According to PET-OMat-S (machine-learned potential), CsRbCd2Br6 in Fm-3m (remark: doubtful: the cell and its end members may not have kept one structure) has a mixing enthalpy with respect to Pm-3m CsCdBr₃ and Pm-3m RbCdBr₃ of 0.272 meV per atom.